At the DFT-LDA level, zinc-blende silicon carbide(110) surface (12.4 Å film, hydrogen-capped) (remark: doubtful: it includes the strain energy of another functional's geometry) shows a γ (relative to bulk and molecular H$_{2}$) of -0.180 J/m2.
According to HSEsol, the neutral Mo vacancy ($\mathrm{V_{Mo}}$) in 2H-molybdenum ditelluride [P6$_{3}$/mmc] (under +1% of biaxial strain in the (0001) plane, 24-atom cell) has a calculated energy gap between occupied and unoccupied states of 0.025 eV.
At the DFT (PBEsol) level, the (11-20) surface of InGaNSb [R3m] (5.8 Å film) (remark: doubtful) shows a work function Φ of 4.67 eV.
At the DFT (PBE) level, a (001)-oriented film of AuGa (about 13 Å thick, with Al for the outermost Ga) shows a DOS within ~0.2 eV of E$_{F}$ of 0.348 states/eV per atom.
At the hybrid DFT (HSE06) level, an ultrathin sheet of silicon phosphide (SiP) shows an E$_{vac}$ − E$_{CBM}$ of 3.60 eV.
At the DFT (r2SCAN) level, TiW(100) surface [Cmmm] (7.8 Å film) shows a work function Φ of 3.79 eV.
According to DFT (PBEsol), VSn2MoO8 [Imm2] has a D$_{calc}$ of 6.229 g cm⁻³, an average nearest-neighbor distance of 1.988 Å, an a-axis length of 6.556 Å, a cell length b of 6.601 Å, a c of 6.312 Å and an average distance between V and its 6 nearest neighbours of 1.976 Å.
According to DFT (PBEsol), a (110)-oriented surface of periclase (magnesium oxide) (4.5 Å film) has an E$_{vac}$ − E$_{CBM}$ of 3.16 eV. When MgO (Fm-3m) is measured, the electron affinity is 0.85 eV.